Simulation summary

| Formula | Symmetry | System | Method | Volume per atom [A^3/atom] |
|---|---|---|---|---|
| Na2AuCoO4 | Pm | +2% (100) biaxial strain | DFT-PBEsol | 14.5 |